Computed values

CoFe, thin (010)-oriented layer, ~10 Å slab cut parallel to {110} of the cubic parent structure, with Cu occupying the outermost Fe sites by PW91 -> DOS near EF (about ±0.2 eV) 0.967 states/eV per atom, DOS spin polarization near EF -62.12 %, highest spin magnetic moment among all atomic sites 2.648 Bohr magnetons
NbV, thin (100)-oriented layer, approx. thickness 8 Å, W instead of the outermost V by GGA-PBEsol (remark: doubtful) -> DOS near EF (about ±0.2 eV) 1.182 states/eV per atom
HfZr2N3 in C2/m, (010) slab, film 9.6 angstroms in thickness by r2SCAN meta-GGA -> DOS near EF (about ±0.2 eV) 0.340 states/eV per atom
MoN in P63/mmc, (10-10) slab, film 7.4 angstroms in thickness by r2SCAN meta-GGA -> DOS near EF (about ±0.2 eV) 0.558 states/eV per atom
TiS2 in P-3m1 by DFT-LDA (remark: doubtful: the average over energy may be far from the value at the Fermi level itself, and can even change the other way) -> DOS near EF (about ±0.2 eV) 0.207 states/eV per atom
CdO, (001) film, about 12 Å thick by DFT-LDA (remark: doubtful) -> DOS near EF (about ±0.2 eV) 0.059 states/eV per atom
Pd2Ga in Pnma, (001) slab, film 7.8 angstroms in thickness by r2SCAN+rVV10 -> DOS near EF (about ±0.2 eV) 0.316 states/eV per atom
SnSTe in F-43m, (001) surface, 16.9 Å film by GGA-PBE -> DOS near EF (about ±0.2 eV) 0.282 states/eV per atom
TaMo4, (0001) film, about 14 Å thick ({111} on the underlying cubic axes), with Nb for the outermost Mo by DFT-LDA -> DOS near EF (about ±0.2 eV) 0.653 states/eV per atom
Ag, thin (0001)-oriented layer, approx. thickness 12 Å, Au instead of the outermost Ag by GGA-PBE -> DOS near EF (about ±0.2 eV) 0.295 states/eV per atom
HfSnSe2Te2 in Pm, 2D sheet, 1 monolayer by DFT-LDA -> DOS near EF (about ±0.2 eV) 0.244 states/eV per atom
K, thin (0001)-oriented layer, approx. thickness 8 Å, Na instead of the outermost K by GGA-PBEsol -> DOS near EF (about ±0.2 eV) 0.811 states/eV per atom
B2 ScCd in Pm-3m, (110) surface, 9.9 Å film by GGA-PBE -> DOS near EF (about ±0.2 eV) 1.429 states/eV per atom
B1 InN, (001) slab, film 11.8 angstroms in thickness by PW91 -> DOS near EF (about ±0.2 eV) 0.091 states/eV per atom
Mo4ReS10 in Cm, sheet, 1 layer by PBE+D3(BJ) -> DOS near EF (about ±0.2 eV) 0.366 states/eV per atom
Cu, (001) film, about 14 Å thick, with Pd for the outermost Cu by GGA-PBEsol -> DOS near EF (about ±0.2 eV) 0.463 states/eV per atom
W, (110) slab, film 8.9 angstroms in thickness by revPBE -> DOS near EF (about ±0.2 eV) 0.711 states/eV per atom
Co2NiAl in I4/mmm, (100) slab, film 5.3 angstroms in thickness by GGA-PBE -> DOS near EF (about ±0.2 eV) 1.371 states/eV per atom, DOS spin polarization near EF -73.02 %, highest spin magnetic moment among all atomic sites 1.437 Bohr magnetons
marcasite-type NiSb2, (010) slab, film 15.7 angstroms in thickness by DFT-LDA -> DOS near EF (about ±0.2 eV) 0.492 states/eV per atom
Mo, (110) slab, film 17.9 angstroms in thickness by r2SCAN+rVV10 -> DOS near EF (about ±0.2 eV) 0.710 states/eV per atom
AuAg3 in R-3m by DFT-LDA -> DOS near EF (about ±0.2 eV) 0.261 states/eV per atom, Fermi-surface average of vF 13.71 10⁵ m/s
TiCo2Al in P4/mmm, (110) slab, film 8.3 angstroms in thickness by GGA-PBE -> DOS near EF (about ±0.2 eV) 0.525 states/eV per atom, highest spin magnetic moment among all atomic sites 0.000 Bohr magnetons
monoclinic CoGe in C2/m by GGA-PBE (remark: doubtful: the average over energy may be far from the value at the Fermi level itself, and can even change the other way) -> DOS near EF (about ±0.2 eV) 0.554 states/eV per atom
Co in Fm-3m, (111) surface, 18.0 Å film by GGA-PBEsol -> DOS near EF (about ±0.2 eV) 1.063 states/eV per atom, DOS spin polarization near EF -70.49 %, highest spin magnetic moment among all atomic sites 1.755 Bohr magnetons
VNbS4 in Cmmm, (010) slab, film 8.3 angstroms in thickness by GGA-PBEsol -> DOS near EF (about ±0.2 eV) 0.689 states/eV per atom
TaVP2 in Imm2 by vdW-DF (remark: doubtful) -> DOS near EF (about ±0.2 eV) 0.231 states/eV per atom
Mg2Cu in Fddd, (010) surface, 6.7 Å film by r2SCAN meta-GGA (remark: doubtful) -> DOS near EF (about ±0.2 eV) 0.490 states/eV per atom
Sc2Ni2Sn in P4/mbm, (100) slab, film 7.1 angstroms in thickness by r2SCAN meta-GGA -> DOS near EF (about ±0.2 eV) 0.648 states/eV per atom
LiTiO2 in I41/amd, (001) slab, film 8.4 angstroms in thickness by r2SCAN+rVV10 -> DOS near EF (about ±0.2 eV) 0.230 states/eV per atom
LaRu2P2 in I4/mmm, (101) surface, 7.5 Å film by PBE+rVV10L -> DOS near EF (about ±0.2 eV) 0.766 states/eV per atom
WCo in P-6m2, (11-20) slab, film 4.0 angstroms in thickness by r2SCAN meta-GGA -> DOS near EF (about ±0.2 eV) 0.660 states/eV per atom, DOS spin polarization near EF 17.41 %, highest spin magnetic moment among all atomic sites 1.641 Bohr magnetons
NaAlGe in P4/nmm by RPBE -> DOS near EF (about ±0.2 eV) 0.142 states/eV per atom